DFT-HSE06 predicts that a (100)-oriented surface of MgSeO3 in Pnma (11.8 Å film) has a surface formation energy of 0.58 J/m².
DFT-r2SCAN gives a (100)-oriented surface of intermetallic TaCoNi2 in I-4m2 (9.1 Å film) a surface formation energy of 3.06 J/m².
PET-OMat-S+D3(BJ) (machine-learned potential) predicts that a (110)-oriented surface of Sr2Mn2SnO8 (strontium manganese tin oxide) in C2/m (5.2 Å film) has a surface formation energy of 0.98 J/m².
PET-OMAD-S (machine-learned potential) gives a (110)-oriented surface of Cu2STe in I-42d (7.7 Å film) a surface formation energy of 0.39 J/m².